GGA-PBEsol gives Zr2As (space group I4/mmm) (+2% uniaxial strain along [001]) a DOS within ~0.2 eV of EF of 0.596 states/eV per atom, a strain energy per atom of 5.162 meV/atom and a uniaxial stress σ (positive in tension) of 4.142 GPa. SCAN predicts that γ′-TaCo3 has a DOS within ~0.2 eV of EF of 0.635 states/eV per atom and a Fermi velocity averaged over the Fermi surface of 3.131 10⁵ m/s.